DFT results

Compound; Space group; Method; Debye temperature (elastic) [K]
Hf1 Ir2 La1; P4/mmm; SG4; 222.7
In1 Pt1 Sn1; F-43m; r²SCAN; 211.6
Ag1 Al1 Si1 Te4; I-4; GGA-PBEsol; 202.0
CaZnPH; R-3m; rev-vdW-DF2; 475.4